Calculations on C at the Σ5 (210)[001] symmetric tilt grain boundary in fcc Cu (one solute atom per 0.86 nm²) with r²SCAN (remark: not checked against measurements) yield a segregation energy of the interstitial solute to the free surface, referenced to an interstitial site in bulk Cu, most favourable site on either fracture surface (negative favours segregation) of -0.71 eV.